Simulation summary

* cubic Al(111) on top of trigonal Ta2C(0001), fit 4: r2SCAN+rVV10 work of separation 4.09 J/m², shortest distance across 2.63 Å, contact potential -0.972 eV
* W(111) [Im-3m] on top of orthorhombic ZrPtGe(001): r2SCAN+rVV10 work of separation 4.43 J/m², shortest distance across 2.61 Å, contact potential -0.500 eV
* film of Au(111) on CaTiO3(001) (orthorhombic perovskite type): r2SCAN+rVV10 (remark: this method failed a lab check: a work of adhesion's change between two substrates) work of separation 0.720 J/m², work of adhesion (at most twice the metal's surface energy) 0.721 J/m², contact angle 114 degrees
* Fm-3m CaS(100) on P4/nmm LaCuOS(001): r2SCAN+rVV10 work of separation 1.40 J/m², shortest distance across 2.26 Å, interface dipole -0.691 eV
* orthorhombic YF3(101) on top of trigonal MgBr2(0001): r2SCAN+rVV10 work of separation 0.216 J/m², shortest distance across 3.05 Å, interface dipole 0.287 eV
* P63/m Nb3Se4(10-10) on Pm-3m MgAg(100): r2SCAN+rVV10 work of separation 1.27 J/m², shortest distance across 2.61 Å, contact potential -0.564 eV
* orthorhombic MgB4(101) on top of orthorhombic Rb2P3(011): r2SCAN+rVV10 work of separation 1.03 J/m², shortest distance across 1.99 Å, interface dipole 1.07 eV
* Pm-3m Ti3AlN(110) on P63/mmc CaIn2P2(10-10): r2SCAN+rVV10 (remark: this method failed a lab check: work of separation) work of separation 1.97 J/m²
* orthorhombic RuSb2(010) on top of monoclinic BiVO4(11-1): r2SCAN+rVV10 work of separation 0.341 J/m², shortest distance across 2.10 Å, interface dipole 0.461 eV
* Pm-3m KNiF3(100) on Pm-3m BaSnO3(100): r2SCAN+rVV10 work of separation 2.36 J/m², shortest distance across 1.94 Å, interface dipole 1.57 eV
* C2/c Cu6Sn5(100) on F-43m InP(110): r2SCAN+rVV10 (remark: this method failed a lab check: work of separation) work of separation 1.28 J/m²
* Pm-3m Ca3SnO(100) on Fm-3m LaP(100): r2SCAN+rVV10 work of separation 0.952 J/m², shortest distance across 2.42 Å, interface dipole -1.29 eV
* Fm-3m Au(111) on P63/mmc Ti2GaC(0001): r2SCAN+rVV10 work of separation 4.35 J/m², shortest distance across 2.62 Å, contact potential 0.393 eV
* cubic Au(111) on top of orthorhombic Ta3N5(001): r2SCAN+rVV10 (remark: this method failed a lab check: work of separation) work of separation 1.37 J/m²
* Fm-3m Au(100) on Pnma TlF3(010): r2SCAN+rVV10 (remark: this method failed a lab check: work of separation) work of separation 0.860 J/m²
* cubic BaNbO3(110) on top of orthorhombic CaBr2(010): r2SCAN+rVV10 (remark: this method failed a lab check: work of separation) work of separation 0.727 J/m²
* P213 PdGa(100) on Fm-3m TiN(100): r2SCAN+rVV10 work of separation 1.41 J/m², shortest distance across 2.20 Å, contact potential 1.61 eV
* Pnnm FeAs2(010) on I4/m CsAgO(101), fit 3: r2SCAN+rVV10 work of separation 0.337 J/m², shortest distance across 3.46 Å, interface dipole 2.48 eV
* film of Re(0001) on MoN-terminated MoN(11−20) (δ-MoN type): r2SCAN+rVV10 work of separation 4.38 J/m², work of adhesion (at most twice the metal's surface energy) 4.38 J/m², contact angle 68.6 degrees, spacing 1.99 Å
* orthorhombic YBO3(100) on top of hexagonal MoSe2(0001): r2SCAN+rVV10 work of separation 0.453 J/m², shortest distance across 2.91 Å, interface dipole 0.0261 eV
* cubic CeO2(111) on top of rhombohedral GeSb2Te4(0001): r2SCAN+rVV10 work of separation 0.308 J/m², shortest distance across 3.17 Å, interface dipole 0.128 eV
* cubic GaSb(110) on top of cubic SrO(100): r2SCAN+rVV10 work of separation 0.455 J/m², shortest distance across 1.88 Å, interface dipole 1.98 eV
* Fm-3m CsF(100) on I-42m Ag2BaGeS4(001): r2SCAN+rVV10 work of separation 0.229 J/m², shortest distance across 2.34 Å, interface dipole -1.05 eV
* cubic Ca3SnO(100) on top of tetragonal Ca4Sb2O(001): r2SCAN+rVV10 work of separation 0.897 J/m², shortest distance across 2.20 Å, interface dipole -0.399 eV
* tetragonal CuGaS2(110) on top of cubic CaF2(110): r2SCAN+rVV10 work of separation 0.771 J/m², shortest distance across 1.91 Å, interface dipole 2.01 eV
* hexagonal PdTe(10-11) on top of cubic Cu(111), fit 2: r2SCAN+rVV10 work of separation 1.85 J/m², shortest distance across 2.48 Å, contact potential -0.162 eV
* bilayer SnI4O12: r2SCAN+rVV10 work of separation 0.683 J/m², shear stiffness 49.6 GPa/nm, gap between the layers' outermost nuclei 1.04 Å
* cubic TbZn(110) on top of hexagonal Ru(0001): r2SCAN+rVV10 work of separation 3.90 J/m², shortest distance across 2.54 Å, contact potential -1.46 eV
* cubic Dy2O3(110) on top of trigonal Te(10-10): r2SCAN+rVV10 work of separation 0.518 J/m², shortest distance across 2.10 Å, interface dipole -1.23 eV
* hexagonal WC(10-10) on top of tetragonal La2O2Te(101), fit 2: r2SCAN+rVV10 (remark: this method failed a lab check: work of separation) work of separation 0.838 J/m²
* tetragonal TiAl3(101) on top of cubic HfO2(111), fit 2: r2SCAN+rVV10 (remark: this method failed a lab check: work of separation) work of separation 1.37 J/m²
* Tl(0001) on Ta-ended Ta2N(0001) (ε-Fe2N structure): r2SCAN+rVV10 work of separation 2.26 J/m², work of adhesion (at most twice the metal's surface energy) 0.938 J/m², contact angle 0 degrees, spacing 2.51 Å